DFT results

Compound & Symmetry & Theory & D(E) averaged from about 0.2 eV below to about 0.2 eV above EF [states/eV per atom] \\
\hline
Cd2Be3S4Te & R3m & PBE & 0.090 \\